Computed values

Compound, Case, Method, Remark, Result
amorphous carbon-doped silicon oxide (SiCOH) with a methyl/Si molar ratio of one third (represented by Si30C10O55H30), "reaction Si-CH3 + HBr → Si-Br + CH4 of one molecule with one Si-CH3 bond, at one 1.84 Å bond picked for a low product, with the attacked Si bonded to 3 O and 1 C, and the leaving C to 3 H and 1 Si at angles of 111°, 111° and 111° to the bond, with the molecule beside it, before it reacts", r²SCAN+rVV10, the glass is a bond-switching model, Si–C distance (attacked atom to leaving atom) 1.84 Å; r(Si_attacked–Br_molecule) 7.19 Å; Br(molecule)–H(transferred) distance 1.43 Å; r(leaving C···transferred H) 6.52 Å
organosilicate glass (SiCOH) with 25% of its bridges as Si-CH2-Si (Si32C16O48H32 model), "reaction Si-C + CH3OH → Si-OCH3 + H-C of one molecule with one Si-C bond, at one 1.86 Å bond picked for a low transition state, with the attacked Si bonded to 3 O and 1 C, and the leaving C to 2 H and 2 Si at angles of 110°, 110° and 112° to the bond, in the product", r²SCAN+rVV10, the glass is a bond-switching model, Si–C distance (attacked atom to leaving atom) 3.50 Å; r(Si_attacked–O_molecule) 1.61 Å; O(molecule)–H(transferred) distance 2.25 Å; r(leaving C···transferred H) 1.08 Å